Simulation summary

1. gas-phase dissociative ionization e⁻ + Se(NHMe)2 → Se(NHMe) + NHMe⁺ (rearranged) + 2 e⁻: B2GP-PLYP-D3(BJ)//ωB97X-D3(BJ) (remark: not checked against measurements) thermochemical threshold at 0 K 8.01 eV
2. gas-phase ion-pair formation e⁻ + GeMe(NH2) → Ge(NH2)⁺ + CH3⁻ + e⁻: PBE0-D3(BJ)//ωB97X-D3(BJ) (remark: not checked against measurements) thermochemical threshold at 0 K 9.64 eV
3. dissociative electron capture by gaseous WO2I to give WO2 + I⁻: PBE0-D3(BJ)//ωB97X-D3(BJ) (remark: not checked against measurements) thermochemical threshold at 0 K 0.56 eV
4. Zr⁺ + I + 2e⁻ channel of gas-phase ZrI electron ionization: r²SCAN-D4//ωB97X-D3(BJ) (remark: not checked against measurements; includes a large, rough spin-orbit shift; a ground state's spin is unsure; an atom's spin-orbit lowering may be too small) thermochemical threshold at 0 K 10.02 eV
5. Cl-loss channel forming YCl2(AsH3)⁻ in DEA to gaseous YCl3(AsH3): r²SCAN-D4//ωB97X-D3(BJ) (remark: not checked against measurements; a ground state's spin is unsure) thermochemical threshold at 0 K 4.72 eV
6. electron-impact ion-pair formation from gas-phase Sn(OH)4 yielding Sn(OH)3⁺ and OH⁻: PBE0-D3(BJ)//ωB97X-D3(BJ) (remark: not checked against measurements) thermochemical threshold at 0 K 10.09 eV
7. dissociative ionization channel Ca(allyl)(g) + e⁻ → Ca(g) + allyl⁺(g) + 2 e⁻: CCSD(T)//ωB97X-D3(BJ) (remark: not checked against measurements) thermochemical threshold at 0 K 9.62 eV
8. dissociative ionization of gas-phase IrS2 by electron impact to give IrS⁺ + S + 2e⁻: B2GP-PLYP-D3(BJ)//ωB97X-D3(BJ) (remark: not checked against measurements) thermochemical threshold at 0 K 13.05 eV